Calculated properties

Formula, Symmetry, System, Functional, Remark, Result
MgZnIn4O8, F-43m, -, GGA-PBEsol, -, volume 12.8 Å³ per atom
ordered Ga₀.₅Al₀.₅As, "P3m1, trigonal", "neutral As vacancy (site 5 of 6), relative to the pure elements, supercell of 36 atoms", r2SCAN+D3(BJ), doubtful: it includes the strain energy of another functional's geometry, formation energy 3.88 eV
PtPdS₄, "P2/m, monoclinic", "isolated sheet, 1L", PBE+D3(BJ), -, mean distance to the nearest neighbour 2.389 Å; height between the outermost atoms 2.509 Å; lattice constant a 3.527 Å; lattice constant b 6.106 Å
Mo2CoS4, C2/m, "(100) surface, 11.3 Å film", GGA-PBE, -, mean distance to the nearest neighbour 2.280 Å; distance between the film's outermost nuclei 10.29 Å; shortest distance between two atoms 2.201 Å
Mg3SSe2, P3m1, "(11-20) surface, 8.3 Å film", rSCAN, -, electron affinity 3.12 eV
IrNiGe₂, "Pmn2₁, orthorhombic", -, GGA-PBE, doubtful, density of states within about 0.2 eV of the Fermi level 0.197 states/eV per atom
AlGaSb2, P-4m2, -, PBE0, -, computed band gap 1.64 eV
calcium sulphate, "F-43m, cubic", "(110) surface plane, d_slab = 9.0 Å", GGA-PBE, -, computed band gap 4.04 eV